Computed values

Q: What does r2SCAN+U give for NaCa3Fe3AlSi8O24 (space group P1)?
A: The bulk modulus is 122 GPa.

Task: estimate the r2SCAN+rVV10 result for orthorhombic ClHo3O4 (space group Cmcm).
Answer: bulk modulus 122 GPa

Task: estimate the DFT (r2SCAN) result for monoclinic ClLa3Mn2S6 (space group P21).
Answer: formation energy -2.01 eV/atom

Task: estimate the DFT (r2SCAN) result for rhombohedral B6HfMg7O18 (space group R-3).
Answer: bulk modulus 126 GPa